Calculated properties

inverse spinel NiFe2O4(211) surface in P4122, #91 / r2SCAN+U+rVV10 (remark: may be polar) / surface energy γ 1.83 J/m2
Ta8B11(123) surface in Imm2, #44 / r²SCAN / surface energy γ 2.99 J/m2
Sc2TaC3(114) surface in Immm, #71 / r²SCAN / surface energy γ 1.70 J/m2
cubic ScB12(311) surface / GGA-PBEsol / surface energy γ 3.00 J/m2
ThTaN3 in Pnma, (121) surface / r2SCAN+rVV10 / surface energy γ 1.84 J/m2
Sb2Te2S(0001) surface in R-3m, #166 / r2SCAN+D4 / surface energy γ 0.13 J/m2
C14 Laves phase Mg2Cu3Si(11-23) surface / r²SCAN / surface energy γ 1.44 J/m2
Re3Fe2Si3(11-20) surface in P63/mcm, #193 / r²SCAN / surface energy γ 2.44 J/m2
Sm2Co15Ga2(12-32) surface in R-3m, #166 / r²SCAN / surface energy γ 1.99 J/m2
SrSi4O9 in P321, (02-21) surface / r²SCAN (remark: perhaps lowered by a distortion) / surface energy γ 1.38 J/m2
AlTeI(100) surface in Pnma, #62 / r2SCAN+rVV10 / surface energy γ 0.12 J/m2
BaNi2Al3(11-21) surface in P6/mmm, #191, spin polarization neglected / r²SCAN / surface energy γ 0.62 J/m2
Sc3Mg3Pt2(20-21) surface in P-62m, #189 / r²SCAN / surface energy γ 1.17 J/m2
ZrS3(001) surface in P21/m, #11 / r2SCAN+rVV10 / surface energy γ 0.17 J/m2
Nb4ZnSi in P4/mcc, (332) surface / r²SCAN / surface energy γ 2.45 J/m2
Cd5SeS4(010) surface in Cmc21, #36 / r2SCAN+rVV10 / surface energy γ 0.51 J/m2